DFT results

With DFT (PBEsol), we obtain for a freestanding sheet of SeTeW (under an in-plane biaxial strain of +4.8%) an elastic strain energy of 55.87 meV atom⁻¹ and a mean in-plane 2D stress (positive = tensile) of 5.191 N/m.
Calculations on AsMg3P (space group No. 25) (ε_biax = +3% in the (001) plane, all other strains zero) with PET-OMat-S (machine-learned potential) yield an elastic strain energy of 14.94 meV atom⁻¹ and an average of the two in-plane principal stresses (tension taken as positive) of 3.211 GPa.